Simulation summary

formula  system  theory  remark  result
loss of one F atom from adsorbed MoF2 to the Mo(110) surface, leaving MoF* and F*, at a nitrogen precoverage of 8.0 atoms per nm²  slab cell with a surface area of 1.12 nm²  RPBE//rev-vdW-DF2  the surface itself rearranges; only an estimate, as no saddle converged; the top lies below the separated reactants or products  activation barrier from the adsorbed reactant 0.30 eV; reverse activation barrier from the separately adsorbed products -0.01 eV; energy of the transition state less that on the clean surface, both relative to the gas -0.49 eV
the reaction CCHC(C)CHCHCC* → CCHCCHCHCC* + C* on Ru(0001)  -  RPBE//rev-vdW-DF2  -  activation barrier from the adsorbed reactant 0.96 eV